Computed values

When an O atom (of a hydroxyl; neighbours Ga at 1.92 Å (which has 4 O), Ga at 1.96 Å (4 O); H at 0.967 Å; 0.97 Å from the defect) at an O vacancy holding two H (charge +2; as one H on metal and a hydroxyl; the missing O was bonded to 2 In and 1 Ga; nearest metals Ga at 1.7 Å, In at 2.0 Å, In at 2.4 Å, Ga at 3.3 Å and Zn at 3.8 Å) in a-InGaZnO$_{4}$ at a low density of 4.75 g/cm³ is calculated with LAK on r²SCAN geometries (remark: such values missed their lab check; a learned potential made the glass), the oxygen-17 quadrupolar coupling C_Q is 7.86 MHz and the asymmetry parameter of the nuclear quadrupole interaction is 0.76.